Calculated properties

Compound & Space group & System & Method & Work function [eV] & expt. \\
\hline
monoclinic Sc$_{5}$Se$_{5}$S$_{3}$(100) slab & P2$_{1}$, #4 & - & r2SCAN+rVV10 & 5.76 & - \\
ThRu2Si2 & Fddd & (111) surface & r2SCAN meta-GGA & 3.43 & - \\
hexagonal InPtMg$_{2}$(10-10) slab & P6$_{3}$/mmc, #194 & - & r2SCAN meta-GGA & 3.83 & - \\
tetragonal Co$_{2}$MnNb(110) slab & P4/mmm, #123 & - & r2SCAN meta-GGA & 4.51 & - \\
CaYHf2N4 & R-3m & (01-18) surface & r2SCAN meta-GGA & 1.75 & - \\
hexagonal niobium digermanide(11-21) slab & P6$_{2}$22, #180 & - & r2SCAN+rVV10 & 4.38 & - \\
α-tungsten disilicide(101) slab & - & - & r2SCAN meta-GGA & 5.12 & WSi2 (I4/mmm): work function 4.7 eV (approximate mid-value of reported values) \\
monoclinic Fe$_{2}$La$_{3}$Sb$_{6}$(001) slab & P2$_{1}$/m, #11 & - & r2SCAN meta-GGA & 4.71 & - \\